r2SCAN+rVV10 run on MgAsS2Br [C2/m] finished: effective hole mass 2° away from the [101] direction = 0.93 mₑ, hole effective mass along the b axis = 1.8 mₑ, effective hole mass 13° away from the [101̄] direction = 7.1 mₑ
r2SCAN+rVV10 run on Cs₃PrHo₂S₆ [C2/m] finished: electron DOS effective mass = 1.2 mₑ, effective density of states in the conduction band at room temperature = 3.2e+19 per cm³, energy separation to the next conduction band = 0.55 eV, effective hole mass = 1.0 mₑ, density of states effective mass of holes = 1.9 mₑ, effective DOS Nv (T = 300 K) = 6.5e+19 per cm³
r2SCAN run on Y₂MgAl₂ [P4/mbm] finished: g(EF) = 0.63 per eV per atom
r2SCAN+U run on LiMnBO₃ [P6̄] finished: electric field gradient Vzz at Li = -0.059 ×10²¹ V/m², ηQ(Li) = 0.69, Li quadrupolar coupling constant CQ (absolute value) = 0.057 MHz, highest zero-field quadrupole resonance frequency of the Li nuclei = 0.031 MHz, electric field gradient Vzz at Mn = -2.14 ×10²¹ V/m², ηQ(Mn) = 0.67
r2SCAN run on Ba₂IrPdGa₆ [R3̄m] finished: R at λ = 450 nm = 54 %, R at λ = 550 nm = 55 %, R at λ = 633 nm = 50 %, R at λ = 650 nm = 50 %
r2SCAN run on Rb₂SrZn₂O₄ [C2/m] finished: theoretical E_gap = 2.30 eV
r2SCAN+rVV10 run on RbAg₃HfSe₄ [P4̄3m] finished: energy separation between the two highest valence bands = 0.00 eV
r2SCAN run on ordered Ge₀.₄₃₇₅Si₀.₅₆₂₅ [P1] finished: electron DOS effective mass = 0.92 mₑ, effective density of states in the conduction band at room temperature = 2.2e+19 per cm³, energy separation to the next conduction band = 0.04 eV, effective hole mass = 0.29 mₑ, density of states effective mass of holes = 0.84 mₑ, effective DOS Nv (T = 300 K) = 1.9e+19 per cm³
r2SCAN run on Sc4TiN5 [I4/mmm] finished: average Sc Bader charge = 1.85 e, average Ti Bader charge = 1.92 e, average N Bader charge = -1.87 e
r2SCAN run on SrAgAl2 [R3m] finished: ε″ (interband, 0.5 eV) = 21, ε″ (interband, 0.75 eV) = 14, ε″ (interband, 1 eV) = 20, ε″ (interband, 1.25 eV) = 34, ε″ (interband, 1.5 eV) = 17, ε″ (interband, 2 eV) = 9.8
r2SCAN+rVV10 run on Tl₃TiCl₇ [Cm] finished: electron effective mass = 4.80 mₑ
r2SCAN+rVV10 shifted to the HSE06 gap run on C₈H₁₆CuIN₂ [C222₁] finished: static index of refraction (electronic only) = 1.68, optical permittivity ε_opt = 2.81, optical constant n at 589 nm = 1.70, optical anisotropy Δn in the long-wavelength limit = 0.072, birefringence value (Δn) at λ = 589 nm = 0.082, V-number = 40
r2SCAN run on Sc2PdSi3 [P6/mmm] finished: Sc 3d PDOS at EF (states/eV/Sc atom) = 0.84, Pd 4d PDOS at EF (states/eV/Pd atom) = 0.17, Si 3p PDOS at EF (states/eV/Si atom) = 0.18
r2SCAN+U run on NiGa2MoO6 [C2/c] finished: Ga quadrupolar coupling constant CQ (absolute value) = 17.9 MHz, highest zero-field quadrupole resonance frequency of the Ga nuclei = 9.12 MHz, electric field gradient Vzz at Mo = 14.5 ×10²¹ V/m², ηQ(Mo) = 0.47, Mo quadrupolar coupling constant CQ (absolute value) = 7.71 MHz, highest zero-field quadrupole resonance frequency of the Mo nuclei = 2.23 MHz
r2SCAN+rVV10 run on K₃Ce₂USe₆ [C2/m] finished: magnetic moment at the Ce site = 1.04 Bohr magnetons, magnetic moment at the U site = 2.69 Bohr magnetons
r2SCAN+rVV10 run on SrBiAs [Cmcm] finished: R at λ = 450 nm = 43 %, R at λ = 550 nm = 61 %, R at λ = 633 nm = 65 %, R at λ = 650 nm = 66 %